Calculated properties

We ran LAK on r2SCAN geometries on an O atom (of a hydroxyl; neighbours In at 2.18 Å (which has 5 O), In at 2.20 Å (6 O); H at 0.970 Å; 0.97 Å from the defect) at interstitial H (charge +1; as a hydroxyl; nearest metals In at 2.6 Å, In at 2.6 Å, Ga at 2.8 Å, Zn at 3.4 Å and In at 3.5 Å) in low-density amorphous InGaZnO4 (4.75 g/cm³) (remark: such values missed their lab check; a learned potential made the glass) and found that its ¹⁷O QCC (C_Q) is -6.78 MHz and its asymmetry parameter of the nuclear quadrupole interaction is 0.36.